Calculated properties

When bis(cyclopentadienyl)dihydridomolybdenum adsorbed on a full inhibitor layer of aniline (bound by aniline → C6H6N* + ½ H2; 2.7 per nm²), less one molecule per cell, on clean (110) facet of W (1.48 nm² supercell) is calculated with transition-state theory on r2SCAN+rVV10 (remark: not checked against measurements; with estimated vibrations), the Arrhenius activation energy of molecular desorption at 250 °C is 1.94 eV, the log10(A_des / s⁻¹) for molecular desorption at 250 °C is 17.9, the log10 of the first-order rate constant for molecular desorption in s⁻¹ at 150 °C is -5.2, the log10 of the first-order rate constant for molecular desorption in s⁻¹ at 250 °C is -0.8 and the log10 of the first-order rate constant for molecular desorption in s⁻¹ at 350 °C is 2.2. We ran rev-vdW-DF2//r2SCAN+rVV10 on WOCl4 adsorbed on a full inhibitor layer of aniline (bound by aniline + OH* → C6H6N* + H2O; 4.5 per nm²), less one molecule per cell, on non-crystalline Al2O3 with 7.2 surface OH groups per square nanometer (1.11 nm² supercell) (remark: not checked against measurements; one patch of a glass that a learned potential made; the slab has a lower form) and found that its energy of molecular adsorption, with negative values meaning bound is -0.59 eV. When the reaction HfCl4 → HfCl4* (between the inhibitors) at a full inhibitor layer of 3-hexyne (bound by hexyne → C6H9* + ½ H2; 3.2 per nm²), less one molecule per cell, on bare cubic TaN(100), distorted (1.54 nm² cell) is calculated with r2SCAN+rVV10 (remark: not checked against measurements; its electronic state is in doubt; the ideal slab's distortion is peculiar to this cell), the ΔE, separated reactants → adsorbed products is -3.40 eV. When the reaction Ru(EtCp)2 → Ru(EtCp)* + EtCp* (Ru(EtCp)2 = bis(ethylcyclopentadienyl)ruthenium) at a full inhibitor layer of 1,2-ethanedithiol (bound by ethanedithiol → C2H5S2* + ½ H2; 6.1 per nm²), less one molecule per cell, on clean (111) facet of Cu (1.48 nm² periodic slab, gas held at 10 Pa) is calculated with transition-state theory on rev-vdW-DF2//r2SCAN+rVV10 (remark: not checked against measurements; a surface atom is drawn up, over an unknown barrier; from a constrained structure, not a true saddle; the reference layer relaxed to a lower form; with estimated vibrations), the log10(k/s⁻¹) from the adsorbed state at 250 °C is -19.1. When the reaction N-H* + HfCp(NMe2)3 → N-Hf(C5H5)(NMe2)2* + HNMe2 (HfCp(NMe2)3 = (cyclopentadienyl)tris(dimethylamido)hafnium) on Si(100)-(2×1), with one NH2 and one H on each dimer, and every NH2 on the same side of the row (1.18 nm² cell) is calculated with rev-vdW-DF2//r2SCAN+rVV10 (remark: not checked against measurements), the ΔE, separated reactants → adsorbed products is -0.65 eV, the overall energy change of reaction from isolated reactants to isolated products is -0.57 eV and the reaction energy for desorption of the gaseous product is 0.08 eV. When the reaction N-H* + Ru(tmm)(CO)3 → N-Ru(CO)3(tmm·H)* (Ru(tmm)(CO)3 = tricarbonyl(trimethylenemethane)ruthenium) on NH2-covered SiO2(101) in the α-cristobalite phase with an areal density of 4.9 NH2/nm² (1.63 nm² periodic slab, gas held at 10 Pa) is calculated with transition-state theory on ωB97M-V//r2SCAN+rVV10 (remark: r2SCAN+rVV10 missed its lab check on sticking probabilities; a lower path may exist; the slab has a lower form; the surface is metastable, as it has a lower form; with estimated vibrations), the Arrhenius Ea of the reaction from the adsorbed state at 250 °C is 1.30 eV, the log10(k/s⁻¹) from the adsorbed state at 250 °C is -0.2, the base-10 logarithm of the reverse rate coefficient in s⁻¹ at 250 °C is 2.6 and the log10 of the forward rate per site in s⁻¹ at 250 °C, ignoring the reverse reaction is -8.3. When the reaction [C4H9S]* + InMe3 → Me* + [C4H9S]InMe2 (InMe3 = trimethylindium) at a full inhibitor layer of butanethiol (bound by BuSH → C4H9S* + ½ H2; 5.6 per nm²) on bare TiN(100) (1.78 nm² cell) is calculated with optB88-vdW//r2SCAN+rVV10 (remark: not checked against measurements; from a constrained structure, not a true saddle; its electronic state is in doubt; the constraint may raise the top; the reference layer relaxed to a lower form), the ΔE‡ (from the adsorbed state) is 2.13 eV. When the reaction O-[C3H9Si]* + MoO2Cl2 → O-MoO2Cl* + [C3H9Si]Cl at a full inhibitor layer of (dimethylamino)trimethylsilane (bound by SiMe3(NMe2) + H* → SiC3H9* + C2H7N; 3.1 per nm²) on hydroxylated monoclinic HfO2(-111), with 2.3 terminal OH and 2.3 bridging OH per nm² (1.31 nm² cell) is calculated with optB88-vdW//r2SCAN+rVV10 (remark: not checked against measurements), the ΔE, separated reactants → adsorbed products is -1.09 eV and the overall energy change of reaction from isolated reactants to isolated products is -0.77 eV. We ran transition-state theory on optB88-vdW//r2SCAN+rVV10 on the reaction [C4H9S]* + Si(OH)(OtBu)3 → OH* + [C4H9S]Si(OtBu)3 (Si(OH)(OtBu)3 = tris(tert-butoxy)(hydroxy)silane) at a full inhibitor layer of butanethiol (bound by BuSH → C4H9S* + ½ H2; 5.9 per nm²) on clean (110) facet of Mo (1.54 nm² periodic slab, gas held at 10 Pa) (remark: not checked against measurements; a surface atom is drawn up, over an unknown barrier; an inhibitor lifts off the surface, over an unknown barrier; from a constrained structure, not a true saddle; with estimated vibrations) and found that its Arrhenius Ea of the reaction from the adsorbed state at 250 °C is 8.66 eV, its log10(k/s⁻¹) from the adsorbed state at 250 °C is -71.2 and its log10 of the reaction probability at 250 °C is -83.4. We ran transition-state theory on HSE06-D3(BJ)//r2SCAN+rVV10 on tricarbonyl(trimethylenemethane)ruthenium adsorbed on a full inhibitor layer of butanethiol (bound by BuSH + OH* → C4H9S* + H2O; 4.1 per nm²), less one molecule per cell, on OH-terminated a-MoO3 (4.1 OH/nm²) as a model for molybdenum native oxide (1.46 nm² supercell) (remark: not checked against measurements; one patch of a glass that a learned potential made; with estimated vibrations) and found that its Arrhenius activation energy of molecular desorption at 250 °C is 0.60 eV, its log10 of the first-order rate constant for molecular desorption in s⁻¹ at 150 °C is 10.4, its log10 of the first-order rate constant for molecular desorption in s⁻¹ at 250 °C is 11.8 and its log10 of the first-order rate constant for molecular desorption in s⁻¹ at 350 °C is 12.7. When the reaction [C5H7O2]* + Zr(NMe2)4 → NMe2* + [C5H7O2]Zr(NMe2)3* (Zr(NMe2)4 = tetrakis(dimethylamido)zirconium) at a full inhibitor layer of acetylacetone (enol) (bound by Hacac + OH* → C5H7O2* + H2O; 3.0 per nm²) on hydroxylated monoclinic ZrO2(-111), with 4.5 bridging OH per nm² (1.33 nm² cell) is calculated with HSE06-D3(BJ)//r2SCAN+rVV10 (remark: not checked against measurements; other bonds change too), the ΔE, separated reactants → adsorbed products is 1.74 eV. We ran transition-state theory on optB88-vdW//r2SCAN+rVV10 on the reaction Hf(NMe2)4 → Hf(NMe2)3* + NMe2* (Hf(NMe2)4 = tetrakis(dimethylamido)hafnium) on clean (111) facet of Ir (1.02 nm² periodic slab, gas held at 10 Pa) (remark: r2SCAN+rVV10 missed its lab check on sticking probabilities; crowded by its periodic images; the saddle may be that of another motion; with estimated vibrations) and found that its log10(k/s⁻¹) from the adsorbed state at 250 °C is 6.4. When the reaction N-[C6H12BO2]* + HfCl4 → N-HfCl3* + [C6H12BO2]Cl at a full inhibitor layer of pinacolborane (bound by HBpin + H* → BC6H12O2* + H2; 1.7 per nm²) on a-Si3N4 with an areal density of 4.3 per nm² for NH2 and 4.3 per nm² for NH (1.16 nm² periodic slab, gas held at 10 Pa) is calculated with transition-state theory on r2SCAN+rVV10 (remark: not checked against measurements; an unconfirmed saddle; its edge-sharing tetrahedra may be unusually reactive; one patch of a glass that a learned potential made; the slab has a lower form; with estimated vibrations), the log10 of net reaction events per site per second at 150 °C, disregarding competing reactions is -7.8, the log10 of net reaction events per site per second at 250 °C, disregarding competing reactions is -3.8 and the log10 of net reaction events per site per second at 350 °C, disregarding competing reactions is -2.1. We ran r2SCAN+rVV10 on the reaction MoF6 → MoF5* + F* on wurtzite ZnO(0001) surface hydroxylated with 5.6 OH/nm² at bridging sites (1.08 nm² supercell) (remark: this method missed its lab check on barriers; includes a rearrangement of the surface; other bonds change too; the polar slab has an unscreened field) and found that its ΔE‡ (from the adsorbed state) is 0.22 eV. When the reaction Ru(acac)3 → C15H20O6Ru* + H* (by C-H scission; Ru(acac)3 = tris(acetylacetonato)ruthenium) on clean (0001) facet of Ru (1.57 nm² supercell) is calculated with r2SCAN+rVV10 (remark: this method missed its lab check on barriers), the ETS − E(separated reactants) is -3.62 eV. We ran transition-state theory on optB88-vdW//r2SCAN+rVV10 on bis(ethylcyclopentadienyl)ruthenium adsorbed on a full inhibitor layer of 3-hexyne (bound by hexyne + H* → C6H11*; 2.7 per nm²), less one molecule per cell, on amorphous WO3 with an OH density of 4.1 nm⁻², as a model of native W oxide (1.46 nm² supercell) (remark: not checked against measurements; one patch of a glass that a learned potential made; with estimated vibrations) and found that its Arrhenius activation energy of molecular desorption at 250 °C is 1.13 eV, its log10 of the first-order rate constant for molecular desorption in s⁻¹ at 150 °C is 4.7, its log10 of the first-order rate constant for molecular desorption in s⁻¹ at 250 °C is 7.3 and its log10 of the first-order rate constant for molecular desorption in s⁻¹ at 350 °C is 9.0. We ran r2SCAN+rVV10 on the reaction O-H* + MoCl5 → O-MoCl4* + HCl at a full inhibitor layer of trimethoxy(propyl)silane (bound by Si(nPr)(OMe)3 + H* → SiC5H13O2* + CH4O; 1.6 per nm²), less one molecule per cell, on non-crystalline Ta2O5 with 4.7 surface OH groups per square nanometer (1.27 nm² supercell) (remark: one patch of a glass that a learned potential made; the slab has a lower form) and found that its TS bond length of the reacting H–Cl pair is 1.51 Å, its TS bond length of the reacting Mo–O pair is 1.87 Å, its TS bond length of the reacting O–H pair is 1.25 Å and its TS bond length of the reacting Mo–Cl pair is 2.81 Å. When the reaction C4H9S* + H2 → BuSH + H* at a full inhibitor layer of butanethiol (bound by BuSH + OH* → C4H9S* + H2O; 5.7 per nm²) on wurtzite CoO(0001) with 5.7 bridging OH per nm² (a model of cobalt's native oxide) (1.40 nm² cell) is calculated with rev-vdW-DF2//r2SCAN+rVV10 (remark: r2SCAN+rVV10 missed its lab check on layers' densities and losses; a higher saddle may lie on the way; an unconfirmed saddle; the reference surface relaxed to a lower form; the surface rearranged as it relaxed; this method nearly closes the oxide's gap), the ETS − E(separated reactants) is 1.00 eV.